First-principles data

When In on Si's site next to a vacancy of Si in diamond cubic Si (Fd-3m) (charge -1, spin 1, about D3d symmetry) is calculated with PBEsol on HSE06 geometries, the total indium spin population is 0.02 electrons and the total silicon spin population is 1.98 electrons.

We ran ωB97X-D3(BJ) on gaseous WSF4⁺ (doublet, cation of: tetrafluorosulfidotungsten) and found that its zero-point energy is 0.308 eV, its lowest harmonic vibrational frequency is 125 cm⁻¹ and its largest harmonic wavenumber is 798 cm⁻¹.

When a Ga atom (neighbours O at 1.80, 1.82, 1.83 and 1.85 Å; nearest metal Ga at 3.01 Å; 4.52 Å from the defect) at interstitial H (charge 0; as unbonded H; nearest metals Ga at 2.4 Å, Ga at 2.7 Å, Ga at 2.8 Å, Ga at 2.9 Å and Ga at 3.0 Å) in amorphous Ga2O3 (a-Ga2O3) is calculated with LAK on r²SCAN geometries (remark: a learned potential made the glass; this form is never the stable one in HSE06), the s-channel spin population in the atom's projector augmented-wave sphere is 0.001 electrons, the p component of the local spin magnetization in the PAW sphere is 0.002 electrons and the d-projected spin population within the atomic PAW sphere is 0.000 electrons.

When Ni(PF3)4* → Ni(PF3)3* + PF3* on the Al/Ni-terminated NiAl(110) surface with 12.2 preadsorbed Al atoms/nm² (supercell area of 1.64 nm²) is calculated with harmonic transition-state theory on RPBE//rev-vdW-DF2 (remark: may be too fast, as any rise to the separated fragments isn't counted), the log10 of the reactive sticking coefficient at 300 °C is -20.8.

When the reaction CH2CHCHO* + O* → CHCHCHO* + OH* on Cu(111) is calculated with harmonic transition-state theory on optB88-vdW//rev-vdW-DF2 (remark: the same calculation in rev-vdW-DF2 missed its lab check on barriers), the lg(kf/s⁻¹) at 200 °C, site-normalised, unit coverages is 3.4, the lg(kf/s⁻¹) at 300 °C, site-normalised, unit coverages is 5.2, the lg(kf/s⁻¹) at 400 °C, site-normalised, unit coverages is 6.4 and the log10 of the reverse reaction rate per site in s⁻¹ at unit coverages and 300 °C is 4.3.

When one added water molecule (whole or as two hydroxyls) in amorphous InGaZnO4 (cooled at 270 K/ps) (at a site beside a void where it rests at charge 0 as two hydroxyls, with O bonded to Ga at 2.04 Å, In at 2.15 Å, In at 2.27 Å, and O bonded to Zn at 2.00 Å, In at 2.22 Å, In at 2.35 Å, Fermi level at the conduction band minimum, against water vapour) is calculated with HSE06 (relaxed in HSE06) (remark: a learned potential made the glass; not checked against measurements, and a related check on crystals missed; without dispersion; one site in one model), the formation energy in charge state 0 is -1.32 eV.

We ran RPBE//rev-vdW-DF2 on CH3CH2CHC adsorbed on Ru(0001) (remark: the same calculation in rev-vdW-DF2 missed its lab check) and found that its formation energy with CH4(g) and H2(g) as reference states is 3.65 eV.

We ran r²SCAN on V_O in a-Ga-Zn-O (Ga:Zn = 1:2) (model 2 (156 atoms/cell)) (remark: a learned potential made the glass; not checked against measurements; corrected for the glass's own relaxation) and found that its long-range migration barrier from the lowest-energy site, charge state +2 is 1.72 eV.

When the point defect Ga_{Mo} in 2H-MoSe2 is calculated with HSE06 (remark: not checked against measurements), the maximum stable charge state is 0.00 e and the lowest charge state that is stable is -2 e.

When the third transition state in the aqueous cleavage of the Si-H bond of SiF3-H by HF (3 further explicit waters, etchant at 1 mol/L, associative path; at this point: Si-H breaks and H transfer) is calculated with ωB97M-V/SMD//B3LYP-D4, the Wiberg bond order between the central Si and the leaving H is 0.36, the IAO charge on the central Si atom is 1.95 e and the IAO charge q(H) of the leaving atom is -0.24 e.

When the gas-phase dissociative electron attachment e⁻ + LuMe2 → LuMe + CH3⁻ is calculated with B2GP-PLYP-D3(BJ)//ωB97X-D3(BJ) (remark: not checked against measurements), the thermochemical onset at 0 K is 2.05 eV.

We ran PBEsol on ScCu2Si2 (I4/mmm) (remark: not checked against measurements) and found that its dimensionless electron–phonon coupling λel-ph is 0.161, its transport e-ph coupling strength in the a direction, λtr,a is 0.181, its c-axis transport electron–phonon coupling constant is 0.164 and its ωln (log-averaged phonon frequency) is 23.2 meV.